| crystal | symmetry | system | method | remark | result |
|---|---|---|---|---|---|
| HgVSe2S | - | sheet, in the unit cell of HgPSe2S | r2SCAN | - | CBM effective mass 0.84 mₑ |
| Mo2ReS3Se3 | - | sheet, -1.5% biaxial strain in its plane | r2SCAN | doubtful | vacuum work function 4.08 eV |
| Ti2CuAl | Cmmm, No. 65 | - | PBEsol | - | mean atomic volume 14.8 A^3/atom |
| Al2B2N3As | Pmm2, No. 25 | at 8 GPa | rVV10 | - | mean atomic volume 12.0 A^3/atom |
| Co6Ge4C | P6_3/mmc, No. 194 | - | PBE | - | highest spin moment of any atom 0.000 Bohr magnetons |
| PtMn3 | Pm-3m, No. 221 | - | r2SCAN+rVV10 | not the ground state | total magnetic moment per atom 2.56 μB per atom |
| SrSnO2 | P4mm, No. 99 | - | LDA | doubtful: it includes the strain energy of another functional's geometry | E_f -2.19 eV atom⁻¹ |
| Al3B3N4Sb2 | P3m1, No. 156 | - | rVV10 | - | electronic density of states near the Fermi level (within about 0.4 eV) 0.156 states/eV per atom |
| Al2ScN3 | P3m1, No. 156 | in the unit cell of Al2GaN3 | PBEsol | without LO-TO splitting | maximum zone-center phonon frequency (no LO-TO splitting) 871 cm⁻¹ |
| Fe4Co | Fmmm, No. 69 | (001)-plane biaxial strain: +2% | PBEsol | doubtful | electronic density of states near the Fermi level (within about 0.2 eV) 0.800 states/eV per atom; strain-induced change in total energy 9.086 meV per atom |
| CSi2 | P3m1 | - | GFN1-xTB (tight binding) | doubtful: it relaxed to a cell whose proportions differ from the given one's by over 8% | mean atomic volume 14.4 A^3/atom |
| RuCo3NiSi10 | Imm2, No. 44 | (001)-plane biaxial strain: +3% | r2SCAN | - | mean atomic volume 13.4 A^3/atom |
| HfTa2Nb2N5 | I4mm, No. 107 | (001)-plane biaxial strain: -1.6% | PBEsol | doubtful | electronic density of states near the Fermi level (within about 0.2 eV) 0.327 states/eV per atom; strain-induced change in total energy 15.30 meV per atom |
| MgCuSn | F-43m | - | LDA | - | electronic density of states near the Fermi level (within about 0.2 eV) 0.329 states/eV per atom; ⟨v_F⟩ 10.20 10⁵ m/s |
| GeBiSbTe4 | - | sheet, uniaxial strain of +0.75% parallel to the shortest primitive vector | PBE | - | strain-induced change in total energy 0.277 meV per atom; 2D uniaxial stress σ (positive in tension) 0.595 N/m |
| TiCrN2 | R-3m | - | PBEsol | - | a 2.979 Å; unit-cell parameter c 13.82 Å; theoretical density 5.995 g/cm^3; average nearest-neighbor distance 2.060 Å; smallest first-neighbour distance of nitrogen 2.050 Å; longest N–X distance (X = first-shell neighbor) 2.091 Å |